Simulation summary

Calculations on Ag1 Ga1 Hg2 Te4 (I4̄2m) with HSE06+D3 yield a calculated minimum direct band gap of 0.73 eV, a calculated band gap with SOC of 0.45 eV, a density ρ of 7.23 g/cm³ and an energy relative to the most stable decomposition products of 3 meV per atom.
With r2SCAN, we obtain for Al4 Er1 Ni1 (Cmcm) (remark: 4f moments left out) a net spin moment of 0.00 Bohr magnetons per atom.